Computed values

r2SCAN+rVV10 with HSE06 band edges predicts that N_i in rhombohedral antimony(III) telluride (chemical potentials referenced to the elemental phases) (remark: an unsure finite-size correction; a lower state may be missing; not checked against measurements) has a defect formation energy at mid-gap of 2.10 eV and a stable charge state q at midgap E_F of -1 e.
r2SCAN with HSE06 band edges predicts that Ag_Ti in rutile (titania) (chemical potentials referenced to the elemental phases) (remark: not checked against measurements) has a defect formation energy at mid-gap of 10.42 eV and a stable charge state q at midgap E_F of -2 e.
hybrid DFT (HSE06) predicts that Cl on Te's site in ZnTe (F-43m) (with the pure elements as reservoirs) (remark: not checked against measurements) has a defect formation energy at mid-gap of 0.15 eV, a stable charge state q at midgap E_F of 1 e, a ΔE_f(q = +1) with the Fermi energy at the VBM of -1.01 eV and a ΔE_f(q = -1) with the Fermi energy at the VBM of 2.54 eV.
r2SCAN with HSE06 band edges gives interstitial Au in rutile SnO2 (P42/mnm) (with the pure elements as reservoirs) (remark: a lower state may be missing; not checked against measurements) a defect formation energy at mid-gap of 4.45 eV and a stable charge state q at midgap E_F of 2 e.
r2SCAN with HSE06 band edges predicts that H_i in α-aluminum oxide (R-3c) (chemical potentials referenced to the elemental phases) (remark: not checked against measurements) has a defect formation energy at mid-gap of 1.77 eV and a stable charge state q at midgap E_F of 1 e.
r2SCAN with HSE06 band edges gives Ge_Si in 4H-silicon carbide (P63mc) (Wyckoff position 2b, coordinated by 4 C at an average distance of 1.89 Å, chemical potentials referenced to the elemental phases (Δμ_i = 0)) (remark: not checked against measurements) a defect formation energy at mid-gap of 1.39 eV and a stable charge state q at midgap E_F of 0.00 e.
r2SCAN with HSE06 band edges gives N_i in zinc blende GeSi (chemical potentials referenced to the elemental phases) (remark: a lower state may be missing; not checked against measurements) a defect formation energy at mid-gap of 1.73 eV and a stable charge state q at midgap E_F of 0.00 e.
r2SCAN with HSE06 band edges gives Ni_i in monoclinic GaAl7N8 (Cm) (ordered compound, μ_i set to the pure elements) (remark: a lower state may be missing; not checked against measurements) a defect formation energy at mid-gap of 5.12 eV and a stable charge state q at midgap E_F of 0.00 e.
rev-vdW-DF2 with HSE06 band edges predicts that Cr_Ga in zinc blende gallium(III) arsenide (F-43m) (chemical potentials referenced to the elemental phases) (remark: not checked against measurements) has a defect formation energy at mid-gap of 1.79 eV and a stable charge state q at midgap E_F of 0.00 e.
hybrid DFT (HSE06) gives In_Al in Y3Al5O12 garnet (substitutional 16a site bonded to 6 O, mean bond length at the site 1.92 Å, atoms exchanged with the pure elemental phases) (remark: not checked against measurements) a defect formation energy at mid-gap of 4.39 eV, a stable charge state q at midgap E_F of 0.00 e and a ΔE_f(q = 0) with the Fermi energy at the VBM of 4.39 eV.
rev-vdW-DF2 with HSE06 band edges gives Sb_Te in rhombohedral germanium monotelluride (chemical potentials referenced to the elemental phases) (remark: not checked against measurements) a defect formation energy at mid-gap of 0.35 eV and a stable charge state q at midgap E_F of -1 e.
r2SCAN+rVV10 with HSE06 band edges gives W_Ge in cristobalite-like germanium diselenide (I-42d) (best-case growth conditions for incorporation, μ_W = -1.83 eV and μ_Ge = -0.9 eV with the elemental standard states as zero) (remark: not checked against measurements) a defect formation energy at mid-gap of 2.23 eV.
r2SCAN with HSE06 band edges predicts that Ta on Al's site in Al7BN8 (Cm) (an ordered alloy, on the 4b site with 4 N neighbours at a mean 1.90 Å, in the growth that favours it most, with chemical potentials relative to the elements of -0.86 eV for Ta and -1.42 eV for Al) (remark: the host itself is unstable; the chemical potentials are unsure; not checked against measurements) has a defect formation energy at mid-gap of 1.27 eV.
rev-vdW-DF2 with HSE06 band edges predicts that Co_Si in tetragonal GeSi3 (P-4m2) (ordered alloy, 1c site coordinated by 4 Si (mean distance 2.36 Å), elemental reservoirs) (remark: not checked against measurements) has a defect formation energy at mid-gap of 1.48 eV and a stable charge state q at midgap E_F of 0.00 e.
rev-vdW-DF2 with HSE06 band edges predicts that Ge on Zr's site in ZrO2 (Pca21) (with the pure elements as reservoirs) (remark: not checked against measurements) has a defect formation energy at mid-gap of 6.64 eV and a stable charge state q at midgap E_F of 0.00 e.
hybrid DFT (HSE06) gives C_Ge in quartz-type germania (chemical potentials referenced to the elemental phases) (remark: not checked against measurements) a defect formation energy at mid-gap of 2.83 eV, a stable charge state q at midgap E_F of 0.00 e and a ΔE_f(q = 0) with the Fermi energy at the VBM of 2.83 eV.